Calculated properties

crystal & symmetry & system & functional & result \\
\hline
TaRe intermetallic & Cmmm, #65 & uniaxial strain ∥ [010]: -0.5% & PBE & lowest zone-center optical phonon frequency (negative if imaginary) 135.9 cm⁻¹ \\
lead hafnium titanium oxide Pb$_2$HfTiO$_6$ & Pmm2, #25 & - & PBE & lowest zone-center optical phonon frequency (negative if imaginary) -45.45 cm⁻¹; mean electronic dielectric constant ε$_∞$ 6.291 \\
B$_2$NP & P$\bar{6}$m2, #187 & - & LDA & lowest zone-center optical phonon frequency (negative if imaginary) -238.5 cm⁻¹ \\
HfZr4C2P3 & R-3m & - & SevenNet-0 (machine-learned potential) & lowest zone-center optical phonon frequency (negative if imaginary) 73.91 cm⁻¹ \\
InGaAsSb & Pmm2 & - & PET-OMat-S (machine-learned potential) & lowest zone-center optical phonon frequency (negative if imaginary) 49.39 cm⁻¹ \\
ordered Ge$_{0.25}$Si$_{0.75}$O$_2$ & Cmmm, #65 & +3% biaxial strain parallel to (010), zero out-of-plane strain & PET-MAD-S 1.6 (machine-learned potential) & lowest zone-center optical phonon frequency (negative if imaginary) 235.7 cm⁻¹ \\
SiSn & C2/c & +1% biaxial strain in the (001) plane & PBE & lowest zone-center optical phonon frequency (negative if imaginary) 57.46 cm⁻¹ \\
MoIr$_3$ intermetallic & Pm$\bar{3}$m, #221 & - & MACE-MPA-0 (machine-learned potential) & lowest zone-center optical phonon frequency (negative if imaginary) 105.1 cm⁻¹ \\
C15 TaV$_2$ & Fd$\bar{3}$m, #227 & uniaxial strain ∥ [001]: +2% & AM05 & lowest zone-center optical phonon frequency (negative if imaginary) 152.8 cm⁻¹ \\
hexagonal boron nitride & - & -1% biaxial strain parallel to (0001) & GFN1-xTB (tight binding) & lowest zone-center optical phonon frequency (negative if imaginary) 16.61 cm⁻¹ \\
Al$_2$NP & P3m1, #156 & +1% biaxial strain parallel to (0001) & PET-OMat-S (machine-learned potential) & lowest zone-center optical phonon frequency (negative if imaginary) 146.4 cm⁻¹ \\
ordered Ta$_{0.5}$Nb$_{0.5}$N & P$\bar{6}$m2, #187 & - & MACE-MPA-0 (machine-learned potential) & lowest zone-center optical phonon frequency (negative if imaginary) 161.8 cm⁻¹ \\
L10 MnGa & P4/mmm & - & LDA & lowest zone-center optical phonon frequency (negative if imaginary) 197.6 cm⁻¹ \\
CoAg intermetallic & Cmmm, #65 & - & EAM (force field) & lowest zone-center optical phonon frequency (negative if imaginary) -70.46 cm⁻¹ \\
TaSi$_3$Ge$_4$ & P$\bar{4}$3m, #215 & - & GFN1-xTB (tight binding) & lowest zone-center optical phonon frequency (negative if imaginary) 42.77 cm⁻¹ \\
RuNiAl$_2$ intermetallic & P4/mmm, #123 & strained +4.5% in shear between [100] and [001] & PBEsol & lowest zone-center optical phonon frequency (negative if imaginary) 162.9 cm⁻¹ \\
bismuth ruthenium cobalt oxide Bi$_2$RuCoO$_6$ & P4/mmm, #123 & - & SevenNet-0 (machine-learned potential) & lowest zone-center optical phonon frequency (negative if imaginary) -279.8 cm⁻¹ \\
polar orthorhombic hafnium oxide & Pca2$_1$, #29 & uniaxially strained by +2.4% along [100], zero transverse strain & PET-OMat-S (machine-learned potential) & lowest zone-center optical phonon frequency (negative if imaginary) 107.1 cm⁻¹ \\
CdI2-type hafnium diselenide & - & strained +4.5% in shear between [11$\bar{2}$0] and [0001] & PET-OMat-S+D3(BJ) (machine-learned potential) & lowest zone-center optical phonon frequency (negative if imaginary) 86.49 cm⁻¹ \\
ordered Ge$_{0.25}$Si$_{0.75}$ & R3m, #160 & -2% biaxial strain parallel to (0001) & r2SCAN & lowest zone-center optical phonon frequency (negative if imaginary) 100.2 cm⁻¹ \\
Cd4Zn4Te7Se & P3m1 & - & PET-OMat-S (machine-learned potential) & lowest zone-center optical phonon frequency (negative if imaginary) 27.67 cm⁻¹ \\
ordered Ga$_{0.5}$Al$_{0.5}$N & Pmc2$_1$, #26 & - & PET-OMat-S (machine-learned potential) & lowest zone-center optical phonon frequency (negative if imaginary) 142.3 cm⁻¹ \\
L12 LiAl$_3$ & - & - & LDA & lowest zone-center optical phonon frequency (negative if imaginary) 218.3 cm⁻¹ \\
Ni$_2$MnHg intermetallic & Fm$\bar{3}$m, #225 & - & r2SCAN & lowest zone-center optical phonon frequency (negative if imaginary) 163.8 cm⁻¹ \\